DFT results

formula & system & method & remark & result \\
\hline
SiB3(110) (Imma)/PtS(110) (P4_2/mmc) interface & - & r2SCAN+rVV10 with HSE06 band edges & - & valence band offset Ev(SiB3) − Ev(PtS) -0.02 eV; conduction band offset Ec(SiB3) − Ec(PtS) 0.60 eV \\
CuInS2(110) (I-42d)/HfSe3(001) (P2_1/m) interface & - & r2SCAN+rVV10 with HSE06 band edges & - & valence band offset Ev(CuInS2) − Ev(HfSe3) -0.33 eV; conduction band offset Ec(CuInS2) − Ec(HfSe3) 0.04 eV \\
MoS2(0001) (P6_3/mmc) with a NbN(100) (Fm-3m) overlayer & - & r2SCAN+rVV10 & this method failed a lab check: work of separation & work of separation W_sep 0.84 J m-2 \\
Ir(001) on HfSiO4(101) (zircon structure) & - & r2SCAN+rVV10 with HSE06 band edges & - & n-SBH 3.88 eV \\
Pm-3n Cr3Si(110) on F-43m ScPtSb(110) & - & r2SCAN+rVV10 & this method failed a lab check: work of separation & work of separation W_sep 3.27 J m-2 \\
ZnGa2O4(110) (Fd-3m) with an Ag2SO4(011) (Fddd) overlayer & - & r2SCAN+rVV10 & - & work of separation W_sep 1.11 J m-2; minimum interfacial distance 2.08 Å; interface dipole potential -0.31 eV \\
Y3Si on amorphous HfO2 & - & r2SCAN & a learned potential made the glass; this method failed a lab check: effective work function on HfO₂ & Φm,eff 3.291 eV \\
Fm-3m K2Te(110) on Fd-3m MgAl2O4(110) & - & r2SCAN+rVV10 with HSE06 band edges & - & valence band offset Ev(K2Te) − Ev(MgAl2O4) 1.98 eV; conduction band offset Ec(K2Te) − Ec(MgAl2O4) -2.51 eV \\
MoSi2 on 4H-SiC(000-1) & - & r2SCAN & - & interfacial energy 2.49 J m-2 \\
Ta3Fe on a-Al2O3 & - & r2SCAN & a learned potential made the glass; this method failed a lab check: effective work function on HfO₂ & Φm,eff 4.013 eV \\
a-Zr0.8Ti0.2O1.45N0.36 in contact with 4H-SiC & - & dielectric-dependent PBE0 & a learned potential made the glass & computed insulator band gap 4.126 eV \\
AgGaSe2(110) (I-42d)/SnSe2(0001) (P-3m1) interface & - & r2SCAN+rVV10 with HSE06 band edges & - & valence band offset Ev(AgGaSe2) − Ev(SnSe2) 0.42 eV; conduction band offset Ec(AgGaSe2) − Ec(SnSe2) 0.54 eV \\
P63/mmc LaSeF(0001) on Fm-3m BaF2(111) & - & r2SCAN+rVV10 with HSE06 band edges & - & valence band offset Ev(LaSeF) − Ev(BaF2) 4.01 eV; conduction band offset Ec(LaSeF) − Ec(BaF2) -2.37 eV \\
R-3m Th3N4(0001) on Pmc21 ScAlN2(010) [wurtzite (10-10)] & - & r2SCAN+rVV10 & - & work of separation W_sep 1.71 J m-2; minimum interfacial distance 2.15 Å; interface dipole potential 0.89 eV \\
Nb2O5(100) (C2/c) with a KCl(110) (Fm-3m) overlayer & - & r2SCAN+rVV10 & - & work of separation W_sep 0.50 J m-2; minimum interfacial distance 2.55 Å; interface dipole potential -1.59 eV \\
substitutional O impurity (As or P site) at the In0.5Ga0.5As/InP(001) interface & 2D concentration of 1.43×10¹⁴ atoms per cm² & r2SCAN & - & dopant energy on the P sublattice deep inside InP, relative to the primary interface site 0.03 eV; relative energy (P-site substitution in the 6th InP atomic layer vs. main interfacial site) 0.02 eV; E(P site, 4th atomic layer of InP) − E(main interface site) 0.02 eV; E_rel (P site, InP atomic layer 2, main interface site = 0) 0.00 eV; relative energy when substituting for As in the first In0.5Ga0.5As atomic layer (main interface site = 0) 0.14 eV; dopant energy on the As sublattice deep inside In0.5Ga0.5As, relative to the primary interface site 0.25 eV \\
GaS/GeH heterobilayer & - & r2SCAN+rVV10 with HSE06 band edges & this method failed a lab check: barrier for holes & valence band offset Ev(GeH) − Ev(GaS) 1.704 eV \\
orthorhombic perovskite-type LaGaO3(120)–AgMg(110) interface & - & r2SCAN+rVV10 with HSE06 band edges & - & n-SBH 2.00 eV \\
hydrogen interstitial at the interface between CoSi2(001) and Si0.5Ge0.5(001) & 2D concentration of 1.62×10¹⁴ atoms per cm² & r2SCAN & a nearly equal site gives another shift; the contact is strongly strained; an idealized interface; this method failed its lab check & energy of an interstitial in bulk Si0.5Ge0.5 relative to the main interface site 1.12 eV; energy of the interstitial configuration at the interface, measured from the primary interface site 0.00 eV; energy of an interstitial in bulk CoSi2 relative to the main interface site -0.04 eV \\
amorphous Ta0.7Al0.3O2.2 on GaN & - & r2SCAN with hybrid band edges & a learned potential made the glass & hole tunneling barrier 1.272 eV \\
GaN(100) (F-43m) with a VN(100) (Fm-3m) overlayer & - & r2SCAN+rVV10 & this method failed a lab check: work of separation & work of separation W_sep 2.75 J m-2 \\
largely disordered NiTa on a-ZrO2, with 7 interfacial O atoms per nm² & - & r2SCAN & a learned potential made the glass; this method failed its lab check & Φm,eff 4.088 eV \\
interfacial Cl_i in Si0.75Ge0.25/Si(001) & 2D concentration of 1.69×10¹⁴ atoms per cm² & r2SCAN & the alloy is an ordered stand-in & impurity energy at the interface relative to the Si interior -0.06 eV; segregation energy from bulk Si0.75Ge0.25 0.01 eV; partitioning energy (bulk Si0.75Ge0.25 minus bulk Si) -0.07 eV \\
P42/nmc HfO2(100) on Pna21 CdP2(100) & - & r2SCAN+rVV10 & - & work of separation W_sep 1.01 J m-2; minimum interfacial distance 2.18 Å; interface dipole potential -0.57 eV \\
C2/c Cu6Sn5(100) on Fm-3m ZrO2(110) & - & r2SCAN+rVV10 & this method failed a lab check: work of separation & work of separation W_sep 0.84 J m-2 \\
Cd contact on AlGaAs2(110) & - & r2SCAN with HSE06 band edges & this method failed a lab check: a barrier's change between two contacts on one III–V crystal; this method failed a lab check: a barrier's change between two nitrides or other such compounds on Si or Ge & n-SBH 1.19 eV; p-SBH 0.55 eV \\
TaN-ended TaN(11−21) (ε-TaN type)–Ru(0001) interface & - & r2SCAN+rVV10 & - & work of separation W_sep 3.82 J m-2; work of adhesion Wad (at most 2γ_metal) 3.82 J m-2; contact angle 80 °; vertical distance across the interface 2.02 Å \\
Cmcm Y3Ge4(001) on I41/amd Mg2NF(101) & - & r2SCAN+rVV10 & - & minimum interfacial distance 2.39 Å; interface dipole potential 1.93 eV \\
V(100) (Im-3m) contact to ZnGa2O4(100) (Fd-3m) & - & r2SCAN+rVV10 with HSE06 band edges & this method failed a lab check: a barrier's change between two metals on one substrate & n-SBH 0.65 eV; p-SBH 3.77 eV \\
PdSi(011) (Pnma) contact to BeSiN2(100) (Pna2_1) & - & r2SCAN+rVV10 with HSE06 band edges & this method failed a lab check: a barrier's change between two metals on one substrate & n-SBH 3.49 eV; p-SBH 3.01 eV \\
CaIn2P2(0001) (P6_3/mmc) with a Ta2Se(001) (P4/nmm) overlayer & - & r2SCAN+rVV10 & - & minimum interfacial distance 2.99 Å; interface dipole potential -0.59 eV \\
Si3N4(10-10) (P6_3/m) with a Ru5Si3(110) (Pbam) overlayer & - & r2SCAN+rVV10 & this method failed a lab check: work of separation & work of separation W_sep 2.73 J m-2 \\